DFT results

At the r²SCAN level, Mo substituted on the Co sublattice at the Si-terminated CoSi2(111) ‖ Ta-terminated WC-type TaN(0001) coincidence interface (substituting on the most open Co site, one solute atom per 0.86 nm², matched at 7:12 surface cells, rotated by 10.9°, TaN strained by -2.2% and -2.2%) (remark: not checked against measurements; an idealized interface, with no sites tried inside the TaN) shows a segregation energy from its most stable form, off the lattice sites beside an empty Co site, in bulk CoSi2 (negative if bound) of -1.30 eV.